Compound & Space group & System & Functional & Remark & Result \\
\hline
MoSe4Ti & No. 187 & - & PBE+D3(BJ) & - & density of states within about 0.4 eV of the Fermi level 0.285 states/eV per atom \\
Br2CsLi(100) surface & No. 129 & 10.5 Å film & DFT-PBE & - & electron affinity 1.76 eV \\
GeAlAsSe & P4/mmm & neutral Ge vacancy, 32-atom cell, from the pure elements & PET-OMAD-S (machine-learned potential) & - & defect formation energy 0.11 eV \\
Cu3NbSe2S2 & Cmm2 & - & SCAN & - & calculated widest gap near the Fermi level 1.613 eV; calculated gap between filled and empty levels 1.613 eV \\
NiPdSi2(001) surface & No. 4 & 13.9 Å film & DFT-PBEsol & - & mean distance to the nearest neighbour 2.394 Å; distance between the film's outermost nuclei 12.17 Å; shortest distance between two atoms 2.344 Å \\
BiSbTe3 & - & atomically thin sheet & HSE06@PBE & - & electron affinity 4.06 eV \\
AsNb5P5Ta & No. 8 & neutral P vacancy (site 1 of 5), 36-atom cell, from the pure elements & DFT-PBEsol & doubtful & defect formation energy 4.39 eV \\
diamond (carbon) & - & (111) surface, 4.1 Å film, hydrogen-capped & DFT (r2SCAN) & - & surface energy relative to the bulk and H2 molecules -0.939 J/m² \\
TiNbCN & P3m1 & (11-20) surface, 8.9 Å film & DFT-PBE & - & electron affinity 3.55 eV \\
AlB2-type TiB2 & P6/mmm & neutral B vacancy, 24-atom cell & vdW-DF-C09 & - & density of states within about 0.4 eV of the Fermi level 0.271 states/eV per atom \\
MgS2Se2Zn3 & No. 156 & - & DFT-PBE & - & volume 22.6 Å³/atom \\
AgAl3 & C2/m & - & DFT-PBE & - & lattice constant a 10.20 Å; lattice constant b 5.869 Å; lattice constant c 4.828 Å; density 4.627 g/cm³; mean distance to the nearest neighbour 2.799 Å; β of the conventional cell 110.3 ° \\
α-tungsten monoboride(110) surface & No. 141 & 6.6 Å film & PET-OMAD-S (machine-learned potential) & - & surface energy 2.56 J/m2 \\
hexagonal argentous oxide(11-20) surface & No. 164 & 6.2 Å film & DFT-PBEsol & - & density of states within about 0.2 eV of the Fermi level 0.789 states/eV per atom \\
Ge7Si & No. 146 & - & MS2 & - & density of states within about 0.4 eV of the Fermi level 0.134 states/eV per atom \\
Sn2GeSiO8 & P-1 & - & AM05 & doubtful: it includes the strain energy of another functional's geometry & energy of mixing from Ge3SiO8 and Sn3SiO8 in the C2/m structure 10.52 meV/atom \\
MoO8Sn2V & No. 44 & - & DFT-PBEsol & - & energy of formation -1.93 eV/atom \\
ZnCd2Mn3Te6 & P312 & - & SevenNet-l3i5 (machine-learned potential) & not the ground state & energy of formation -0.15 eV/atom \\
theta-aluminium oxide & - & neutral O vacancy (site 2 of 3), 30-atom cell, O-rich & DFT (LDA) & doubtful: it includes the strain energy of another functional's geometry & defect formation energy 6.79 eV \\
ThCr2Si2-type Co2LaP2 & - & - & DFT-PBEsol & - & volume 15.5 Å³/atom \\
ruthenium metal & - & thin (111)-oriented layer, about 11 Å thick, with Co for the outermost Ru & DFT-PBE & - & net moment 0.71 μB/atom \\
C2SiW(11-20) surface & No. 160 & 6.2 Å film & DFT-PBE & - & electron affinity 4.59 eV \\
AlGaPSb & No. 160 & neutral Ga-on-Al antisite defect, 28-atom cell & DFT (r2SCAN) & - & density of states within about 0.4 eV of the Fermi level 0.032 states/eV per atom \\
Ti2SnS3Se3 & - & sheet & LDA (VWN) & - & density of states within about 0.4 eV of the Fermi level 0.308 states/eV per atom \\